r²SCAN gives monoclinic C4H6 (C2/m, no. 12) a calculated band gap of 5.22 eV.